Computed values

## CuGd3O6 (P-1, #2)
r2SCAN+U, with HSE06's ε∞ results
highest zone-centre vibrational frequency including the LO shift: 673 cm-1
static birefringence: 1.375